Simulation summary

silver bifluoride (space group R-3m), (11-20) surface, 7.4 Å thick / DFT (PBEsol) / theoretical band gap: 1.9 eV
bismuth oxyselenide (space group I4/mmm), (101) surface, 11.2 Å thick / HSEsol / theoretical band gap: 2.0 eV
Na2TaNbO6 (space group R3) / HSE06@PBE / theoretical band gap: 4.5 eV
CdZnS2 (space group R3m), (11-20) surface, 5.9 Å thick / hybrid DFT (HSE06) / theoretical band gap: 3.3 eV